the bond scission of adsorbed W(CH₃)₃ that gives W(CH₃)₂* and CH₃* on Si-terminated WSi₂(112) with the tetragonal crystal structure was studied in RPBE//rev-vdW-DF2 (remark: the saddle has no imaginary mode on a rigid slab; further bonds break past the saddle), where its activation barrier from the adsorbed reactant equals 0.27 eV.
scission of surface-bound Mo(C₂H₄)F₄ into surface-bound MoF₄ and C₂H₄ on Mo(110) was studied in r2SCAN+rVV10//rev-vdW-DF2 (remark: the same calculation in rev-vdW-DF2 missed its lab check; the saddle has no imaginary mode on a rigid slab), where its activation barrier from the adsorbed reactant equals 0.69 eV.
ligand dissociation Ir(C₂H₄)(acac)* → acac* + Ir(C₂H₄)* on the (211) facet of Ir (acac: acetylacetonate) was studied in optB88-vdW//rev-vdW-DF2 (remark: the same calculation in rev-vdW-DF2 missed its lab check), where its activation barrier from the adsorbed reactant equals 0.38 eV.
the elementary step *Al(N(CH₃)₃) → *Al + *N(CH₃)₃ over Co(0001) was studied in rev-vdW-DF2 (remark: this method missed its lab check), where its activation barrier from the adsorbed reactant equals 0.94 eV.
scission of surface-bound Al(CH₃)₂Cl₂ into surface-bound Al(CH₃)Cl₂ and CH₃ on the Al termination of θ-CuAl₂(001) was studied in r2SCAN+rVV10//rev-vdW-DF2 (remark: the same calculation in rev-vdW-DF2 missed its lab check), where its activation barrier from the adsorbed reactant equals 0.70 eV.
the dissociation of adsorbed CH₃CHCH into adsorbed CH₃CCH and H on the Co/Si-terminated CoSi(100) surface was studied in r2SCAN+rVV10//rev-vdW-DF2 (remark: the same calculation in rev-vdW-DF2 missed its lab check; a much lower path may exist; the slab's lower magnetic state isn't used), where its activation barrier from the adsorbed reactant equals 1.30 eV.
the reaction Si(CH3)3(OC(CH3)(CHC(CH3)(O)))* → Si(CH3)2(OC(CH3)(CHC(CH3)(O)))* + CH3* on Ru(0001) was studied in optB88-vdW//rev-vdW-DF2 (remark: the same calculation in rev-vdW-DF2 missed its lab check), where its activation barrier from the adsorbed reactant equals 1.02 eV and its energy of the transition state relative to the gas-phase reactant equals -1.53 eV.
SiFI₃(a) → SiI₃(a) + F(a) on the Si-terminated (111) face of NiSi₂ was studied in r2SCAN+rVV10//rev-vdW-DF2 (remark: the same calculation in rev-vdW-DF2 missed its lab check; the path may rise further; only an estimate, as no saddle converged), where its activation barrier from the adsorbed reactant equals 0.46 eV and its energy of the transition state relative to the gas-phase reactant equals -0.21 eV.
the reaction Rh(C2H4)2(Cp)* → Rh(cyclo[CCHCHCHCH])(C2H4)2* + H* on Rh(111) precovered with 5.7 NH per nm² (A = 1.57 nm²) was studied in RPBE//rev-vdW-DF2 (remark: the reactant is unbound in this method, so this means little), where its activation barrier from the adsorbed reactant equals 1.47 eV.
Within optB88-vdW//rev-vdW-DF2, Al(Me-amd)(CH₃)* → Al(CH₃)* + Me-amd* on Al/Sc-terminated Al₃Sc(111) (Me-amd: N,N'-dimethylacetamidinate) (remark: the same calculation in rev-vdW-DF2 missed its lab check; DFT didn't follow the whole path) is found to have an activation barrier from the adsorbed reactant of 0.37 eV.
the reaction SiHCH2CHCH2* → CH2CHCH2* + SiH* on Si-terminated MnP-type RhSi(011) (axes b < a < c) was studied in rev-vdW-DF2 (remark: this method missed its lab check), where its activation barrier from the adsorbed reactant equals 0.45 eV.
ligand dissociation (Al(N(CH₃)₂)3Cl* → Al(N(CH₃)₂)2Cl* + N(CH₃)₂*) on the Al termination of RuAl(100) was studied in RPBE//rev-vdW-DF2, where its activation barrier from the adsorbed reactant equals 0.61 eV.
the dissociation of adsorbed CH₃NH₂ into adsorbed CH₃NH and H on the Al/Rh-terminated RhAl(110) surface was studied in rev-vdW-DF2 (remark: this method missed its lab check), where its activation barrier from the adsorbed reactant equals 1.09 eV and its energy of the transition state relative to the gas-phase reactant equals 0.02 eV.
Within r2SCAN+rVV10//rev-vdW-DF2, CH₃C(CH₂)N(a) → CH₃C(CH)N(a) + H(a) on the Al-terminated (110) face of Al₃Ta (remark: the same calculation in rev-vdW-DF2 missed its lab check) is found to have an activation barrier from the adsorbed reactant of 1.47 eV.
Within r2SCAN+rVV10//rev-vdW-DF2, the splitting of the adsorbed amidinate complex Al(CH₃CH(CH₂)CH₃)(Me-amd) into Al(Me-amd) and CH₃CH(CH₂)CH₃ adsorbates on IrAl(110) terminated by aluminum and iridium (Me-amd: N,N'-dimethylacetamidinate) (remark: the same calculation in rev-vdW-DF2 missed its lab check) is found to have an activation barrier from the adsorbed reactant of 0.86 eV.
the reaction RuH(PF3)4* → Ru(PF3)4* + H* on Ru/Si-terminated CsCl-type RuSi(110) was studied in optB88-vdW//rev-vdW-DF2 (remark: the same calculation in rev-vdW-DF2 missed its lab check; only an estimate, as no saddle converged), where its activation barrier from the adsorbed reactant equals 0.55 eV.
hydrogen transfer from CH₃* to the Sc/Si-terminated ScSi(010) surface (c < a < b axis convention) to give CH₂* and H* was studied in r2SCAN+rVV10//rev-vdW-DF2 (remark: the same calculation in rev-vdW-DF2 missed its lab check; the program warned about an electronic state), where its activation barrier from the adsorbed reactant equals 1.73 eV.
Within r2SCAN+rVV10//rev-vdW-DF2, CNH₂* → CNH* + H* on the Ni/Si-terminated NiSi(010) surface (lattice parameters b < a < c) (remark: the same calculation in rev-vdW-DF2 missed its lab check) is found to have an activation barrier from the adsorbed reactant of 1.18 eV.
the reaction MoH(Cp)* → MoH* + (Cp)* on Si-terminated hexagonal MoSi2(10-11) was studied in RPBE//rev-vdW-DF2 (remark: the saddle has no imaginary mode on a rigid slab), where its activation barrier from the adsorbed reactant equals 2.70 eV.
the reaction CH3CH2OH* → CH3CH2O* + H* on Ni(111) was studied in optB88-vdW//rev-vdW-DF2 (remark: the same calculation in rev-vdW-DF2 missed its lab check), where its activation barrier from the adsorbed reactant equals 0.89 eV and its energy of the transition state relative to the gas-phase reactant equals 0.16 eV.
the dissociation of adsorbed CH₃NH₂ into adsorbed CH₃NH and H on the N/Ti-terminated TiN(100) surface was studied in rev-vdW-DF2 (remark: this method missed its lab check), where its activation barrier from the adsorbed reactant equals 1.11 eV and its energy of the transition state relative to the gas-phase reactant equals 0.09 eV.
the elementary step cyclo[CH₂CH₂CH₂CH₂CH₂]* ⟶ cyclo[CH₂CH₂CH₂CH₂CH]* + H* on the Si-terminated (111) facet of TiSi₂ in the C54 structure was studied in optB88-vdW//rev-vdW-DF2 (remark: the same calculation in rev-vdW-DF2 missed its lab check), where its activation barrier from the adsorbed reactant equals 1.51 eV and its energy of the transition state relative to the gas-phase reactant equals 1.01 eV.
Co(CH₂CHCH₂)(CO)₂(ads) → Co(CH₂CHCH₂)(CO)(ads) + CO(ads) on mixed-terminated (Al/Co) CoAl(110) was studied in r2SCAN+rVV10//rev-vdW-DF2 (remark: the same calculation in rev-vdW-DF2 missed its lab check; the energy of spin polarization is rev-vdW-DF2's; may be too high, as its change with spin is borrowed; an earlier saddle may be higher; the slab's lower magnetic state isn't used), where its activation barrier from the adsorbed reactant equals 0.32 eV.
Within RPBE//rev-vdW-DF2, the reaction Si3H8* → SiH3SiH2* + SiH3* on Si-terminated IrSi(011) (axes b < a < c) (remark: it probably has a faster way to split; only an estimate, as no saddle converged; the reactant is unbound in this method, so this means little) is found to have an activation barrier from the adsorbed reactant of 0.28 eV.
Within rev-vdW-DF2, the reaction CH3N(CH)CH2* → CH3N(C)CH2* + H* on Ni-terminated δ-Ni2Si(100) (axes b < a < c) (remark: this method missed its lab check) is found to have an activation barrier from the adsorbed reactant of 0.90 eV.
the reaction Mo(N(CH3)2)2(NH2)* → Mo(HN(CH3)2)(N(CH3)2)(NH)* on Mo/N-terminated β-Mo2N(001) was studied in r2SCAN+rVV10//rev-vdW-DF2 (remark: the same calculation in rev-vdW-DF2 missed its lab check), where its activation barrier from the adsorbed reactant equals 1.14 eV.
Within RPBE//rev-vdW-DF2, the reaction (Cp)* → CHCHCHCHCH* on Si-terminated CoSi2(111) is found to have an activation barrier from the adsorbed reactant of 1.00 eV.
Within optB88-vdW//rev-vdW-DF2, the TaN(101̄1) surface reaction CH₃CHCH₂* → CH₃CHCH* + H* (ε phase, N-terminated slab) (remark: the same calculation in rev-vdW-DF2 missed its lab check) is found to have an activation barrier from the adsorbed reactant of 0.73 eV and an energy of the transition state relative to the gas-phase reactant of -1.31 eV.
the reaction Al(CH3)3I* → Al(CH3)3* + I* on Al-terminated Al3Ti(110) was studied in optB88-vdW//rev-vdW-DF2 (remark: the same calculation in rev-vdW-DF2 missed its lab check; only an estimate, as no saddle converged), where its activation barrier from the adsorbed reactant equals 0.16 eV.